- Sr$_3$WO$_6$ (tristrontium tungstate) [P2$_1$/c]: HSE06 theoretical direct band gap 4.74 eV, theoretical SOC-corrected band gap 4.50 eV
- Mg$_2$BiTe$_2$ [P-3m1]: HSE06 theoretical direct band gap 0.27 eV, theoretical SOC-corrected band gap 0.15 eV
- BeCdTe$_2$ [Pna2$_1$]: r2SCAN+rVV10 theoretical direct band gap 2.31 eV
- MoNb$_2$TiO$_{10}$ [P2$_1$]: HSE06 theoretical direct band gap 3.51 eV
- NaCaHO [P4/nmm]: HSE06 theoretical direct band gap 5.37 eV
- BaSe$_3$S$_4$ [P3]: HSE06 theoretical direct band gap 2.22 eV
- Al9O(TeO6)4(OH) [Cm]: HSE06 theoretical direct band gap 4.12 eV, theoretical SOC-corrected band gap 4.12 eV
- UBi$_6$O$_{12}$ [R-3]: HSE06 theoretical direct band gap 3.33 eV
- HfSn3O8 [Pmmm]: HSE06 theoretical direct band gap 3.19 eV, theoretical SOC-corrected band gap 3.19 eV
- GaC2H6TeCl [P1]: HSE06 theoretical direct band gap 3.04 eV
- InCdLiS$_3$ [Cm]: HSE06+D3 theoretical direct band gap 2.06 eV, ρ$_{calc}$ 4.09 g cm⁻³
- BiTlO$_3$ [Pna2$_1$]: HSE06 theoretical direct band gap 2.58 eV, theoretical SOC-corrected band gap 2.46 eV
- ZnBe3Te4 [I-42m]: HSE06 theoretical direct band gap 2.73 eV, theoretical SOC-corrected band gap 2.42 eV
- Zn$_{11}$Mg$_3$O$_{14}$ [Cm]: HSE06 theoretical direct band gap 3.12 eV
- ZnAl$_2$Te$_4$ (zinc aluminum telluride) [Pnma]: HSE06+D3 theoretical direct band gap 2.08 eV, theoretical SOC-corrected band gap 1.80 eV, ρ$_{calc}$ 5.14 g cm⁻³, energy relative to the most stable decomposition products 35 meV atom⁻¹ [experiment: ZnAl2Te4 (defect chalcopyrite, I-4): density = 4.95 g/cm³ (structure uncertain)]
- Al$_2$GaP$_3$ [Cmc2$_1$]: HSE06 theoretical direct band gap 2.87 eV, theoretical SOC-corrected band gap 2.42 eV